Computed values

According to DFT-PBEsol, the band of the bend of OH bonded to Si (mixed with the motion of the slab's own bonds; the higher in wavenumber of 2 such; one mode per cell) at the reacting site before the step O-H* + SiHCl3 → O-SiHCl2* + HCl on amorphous SiO₂ with 4.1 OH/nm² (1.5 nm² cell) (remark: not checked against measurements; one small patch, and a learned potential made the glass; less sure, as it couples to atoms that were held) has an infrared intensity I_⊥ (per cell, field perpendicular to the surface plane) of 76 km/mol.